Simulation summary

Compound & Symmetry & System & Theory & Remark & Total spin magnetic moment of the cell [μB] & Maximum local spin moment [μB] \\
\hline
Sc2ZnO4 & Fd-3m & Pb substituting for Sc, 1 in 8 & r2SCAN & doubtful & 0.250 & 0.051 \\